| Compound | Space group | Theory | Bulk modulus [GPa] |
|---|---|---|---|
| orthorhombic ordered Sc0.75Al0.25N | Cmmm, No. 65 | DFT-PBEsol | 220 |
| cubic GaMg3P | Pm-3m, No. 221 | DFT-PBEsol | 45 |